| Compound | System | Functional | Remark | Anharmonic vibrational frequency in the Morse approximation [cm-1] |
|---|---|---|---|---|
| β-Si3N4(0001) with 6.0 NH2/nm² and 6.0 NH/nm² | band of the symmetric N-H stretch of weakly hydrogen-bonded NH2 bonded to Si (one mode per cell) at the reacting site after the step N-H* + SiMe2(NMe2)2 → N-SiMe(NMe2)2* + CH4, lateral cell size 1.5 nm² | r2SCAN+rVV10 | such values missed their lab check in r2SCAN+rVV10; the product may have lower forms; rough for a hydrogen-bonded group | 3305 |
| α-cristobalite SiO2(101) with 4.9 single silanols per nm² | band of the O-H stretch of weakly hydrogen-bonded OH bonded to Si (3 modes per cell) at the reacting site before the step O-H* + Hf(OMe)4 → O-Hf(OMe)3* + MeOH, 1.6 nm² cell | r2SCAN+rVV10 | such values missed their lab check in r2SCAN+rVV10; rough for a hydrogen-bonded group | 3498 |